Calculated properties

When YScInN₃ (space group #107) (+4.5% biaxial strain in the (110) plane, other dimensions held) is calculated with GGA-PBE, the calculated band gap is 0.4 eV.